{"formula": "ZnSr3Ge2O8", "sg": "#164", "xc": "r2SCAN", "shear modulus of elasticity [GPa]": 42.6, "Young's modulus of elasticity [GPa]": 112, "Poisson coefficient": 0.32, "D_calc [g/cm³]": 5.25, "bulk modulus [GPa]": 101, "universal anisotropy": 1.0}
{"formula": "InGdBa3S6", "sg": "#167", "xc": "r²SCAN+rVV10", "shear modulus of elasticity [GPa]": 30.9, "Young's modulus of elasticity [GPa]": 78.1, "Poisson coefficient": 0.26, "D_calc [g/cm³]": 4.97, "bulk modulus [GPa]": 54.3, "universal anisotropy": 0.19}
{"formula": "RhSc3C4", "sg": "#12", "xc": "r2SCAN", "shear modulus of elasticity [GPa]": 126, "Young's modulus of elasticity [GPa]": 309, "Poisson coefficient": 0.23, "D_calc [g/cm³]": 5.12, "bulk modulus [GPa]": 187, "universal anisotropy": 0.06}
{"formula": "VPd6Pt2", "sg": "Fmmm", "xc": "r2SCAN", "shear modulus of elasticity [GPa]": 67.5, "Young's modulus of elasticity [GPa]": 183, "Poisson coefficient": 0.36, "D_calc [g/cm³]": 13.5, "bulk modulus [GPa]": 210, "universal anisotropy": 1.2}